Calculated properties

HgPb₃Sn₂Se₆ (space group C2/m, #12) / r²SCAN / formation energy: -0.5 eV/atom
MoTaN (space group P4/nmm, #129), substitutional Sb impurity at the Mo site (Sb_Mo), 1-in-8 replacement / AM05 (remark: doubtful: it includes the strain energy of another functional's geometry) / substitutional energy: 2.8 eV